Formula  Case  Functional  d(C–F) of the new bond in the product [Å]  d(Si–F) of the new bond in the product [Å]
Si(100)-(2×1), with one F on each dimer atom  etch step (*Si)2(*SiF)CF + F2(g) → (*Si)2CF2 + *SiF2 (F2 breaking the C-Si dimer bond; C in place of the reacting Si atom), 1.18 nm² cell  r2SCAN+rVV10  1.39  1.58